Computed values

AlGa4NP4 (Cm) was studied in GFN1-xTB (tight binding), where its K0 equals 71 GPa.
Ti5PdSb2 (I4/mcm) was studied in PBEsol, where its K0 equals 136 GPa.
Cd8Te3Se4S (Cm) was studied in SevenNet-l3i5 (machine-learned potential), where its K0 equals 40 GPa.
K4CdBi2 (R-3m) was studied in PBEsol, where its K0 equals 12 GPa.